Computed values

Q: What does r2SCAN give for lanthanum incorporated on the hafnium sublattice complexed with the hydrogen interstitial in monoclinic hafnium dioxide (P21/c, #14) (most favourable atomic arrangement for each defect charge) (remark: not checked against measurements)?
A: The relaxation volume at charge -2, Fermi level at the top of the valence band is 17.0 Å^3, the relaxation volume in charge state -2 with the Fermi level at the conduction band minimum is 15.2 Å^3, the formation energy shift per percent of tensile biaxial (001) strain, q = -2, at EF = EV is -255 meV/% and the strain derivative of the defect formation energy under uniaxial tension along [100], charge state -2, Fermi level at the VBM is -133 meV/%.